Calculated properties

Hf2Nb4CN5 (P3m1), neutral vacancy on the Nb sublattice (site 4 of 4), 48-atom simulation cell / DFT-PBEsol / DOS within ~0.4 eV of EF: 0.307 states/eV per atom
potassium lanthanum indium chloride KLaIn2Cl6 (R3) / hybrid DFT (HSE06) / computed max. energy gap near EF: 4.666 eV / computed electronic gap between occupied and empty levels: 4.666 eV
Ca5Ge3O (Fmmm), Ga atom occupying a Ge lattice site (site 3 of 3), 1 out of 12 / DFT (r2SCAN) / DOS within ~0.4 eV of EF: 0.482 states/eV per atom
rock-salt CdSe, Pt atom occupying a Cd lattice site, 1 out of 27 / DFT (r2SCAN) / substitution energy E_sub: 1.4 eV
Ti3Ag4 (I4/mmm) / PBEsol+DMFT / largest long-lived d-shell local moment in the paramagnetic state: 0.653 Bohr magnetons / largest instantaneous d-shell magnetic moment: 1.791 Bohr magnetons / ratio of the quasiparticle effective mass to the band mass: 1.560
GeSi8C (Cm) / WC / computed band gap: 0.0 eV
Ca2Mg4Zn intermetallic (R-3m), (0001) facet, slab thickness = 14.8 Å / PBEsol+D3(BJ) / work function φ: 3.8 eV
Sr2Sn, (001) film, about 10 Å thick, with Ca for the outermost Sr / DFT (r2SCAN) / VBM depth below vacuum: 2.9 eV
Ga3B2NP4 (R3m) / MACE-MPA-0 (machine-learned potential) / volume per atom: 15 Å³ per atom
Co3Cu4 intermetallic (I4mm), (100) facet, slab thickness = 3.7 Å / DFT (r2SCAN) / mean nearest-neighbor separation: 2.342 angstrom / height difference between the highest and lowest nuclei in the film: 3.437 angstrom / minimum interatomic distance: 2.055 angstrom
cesium tin gallium fluoride CsSnGaF6 (P1), neutral vacancy on the F sublattice (site 4 of 6), 27-atom cell, chemical potentials of the pure elements / DFT (r2SCAN) (remark: doubtful: it includes the strain energy of another functional's geometry) / formation energy: 5.5 eV
Ir3Ni intermetallic (Fmmm) / DFT-PBEsol / DOS within ~0.4 eV of EF: 1.192 states/eV per atom